DFT results

PbBiF5 in P4/nmm, #129 | r²SCAN+rVV10 | net moment 0.00 μB per atom
Na3AuS2 in R-3c, #167 | r²SCAN | net moment 0.00 μB per atom
Mg4Ir4GaP in C2, #5 | r²SCAN | net moment 0.00 μB per atom
ThMgAl in I4/mmm, #139 | r²SCAN | net moment 0.11 μB per atom
PaU2B3N3 in Cmcm, #63 | r²SCAN | net moment 0.00 μB per atom
V2SiO7 in P42/m, #84 | r²SCAN+U | net moment 0.00 μB per atom
Mg5PbBi2 in P-3m1, #164 | r²SCAN | net moment 0.00 μB per atom
K2SnBr6 in P21/c, #14 | GGA-PBE | net moment 0.00 μB per atom
HfRh2Be in Fm-3m | r²SCAN | net moment 0.00 μB per atom
Lu2O3 in R-3c, #167 | r²SCANh | net moment 0.00 μB per atom
(H3O)UO2(PO4) in P21/c, #14 | r²SCAN+rVV10 | net moment 0.00 μB per atom
Mg2Ta7H11 in Cm, #8 | r²SCAN | net moment 0.00 μB per atom
Fe6NiAs in I4/mmm, #139 | r²SCAN | net moment 2.18 μB per atom
Li3FeO4 in I-42m, #121 | r²SCAN+U | net moment 0.38 μB per atom
TiNbMo in P-3m1, #164 | r²SCAN | net moment 0.00 μB per atom
GdCo2Be2 in I4/mmm, #139 | r²SCAN | net moment 1.06 μB per atom
ZrIrPtCu in Pmmm, #47 | r²SCAN | net moment 0.00 μB per atom
MnF3 in C2/c, #15 | HSE | net moment 1.00 μB per atom
WON in P21/m | r²SCAN | net moment 0.00 μB per atom
LiLa(CO3)2 in C2/c, #15 | r²SCAN+rVV10 | net moment 0.00 μB per atom
LiCaVO4 in Ima2, #46 | r²SCAN | net moment 0.00 μB per atom
CaAgAs in P4/nmm, #129 | GGA-PBE | net moment 0.00 μB per atom
ScNbS2Br5 in C2/m | r²SCAN+D4 | net moment 0.00 μB per atom
LiZn4As3 in R-3m, #166 | r²SCAN | net moment 0.00 μB per atom